DFT results

With r2SCAN+rVV10, we obtain for the band of the bend of H bonded to Ge and Si (mixed with the bend of GeH bonded to two Si; the lower in wavenumber of 2 such; one mode per cell) at the reacting site after the step Cl* + H* → HCl(g) (with both atoms from the first of two neighbouring top atoms that aren't dimerised (SiH-Cl and GeH-H); each site atom also has an outer H) on otherwise H-covered Si(001)-2×1 (2.4 nm² cell) (remark: the product may have lower forms) a share of the named motion in the band of 73 %.